DFT results

We ran DD-RSH-CAM on the point defect W_Al in InAl₃As₄ (P4̄3m) (an ordered alloy) and found that its distance from the W atom to its nearest neighbour, As (charge 0) is 2.51 Å, its displacement of the W atom from the lattice site (charge 0) is 0.02 Å, its distance from the W atom to its nearest neighbour, As (charge -1) is 2.54 Å and its displacement of the W atom from the lattice site (charge -1) is 0.00 Å.